DFT results

Compound, Space group, Theory, Remark, Energy of mixing from In4P3As and Ga4P3As in the Amm2 structure [meV/atom]
ordered In0.75Ga0.25P0.75As0.25, "Pm, No. 6", revPBE+D3(BJ), doubtful: it includes the strain energy of another functional's geometry, 19.06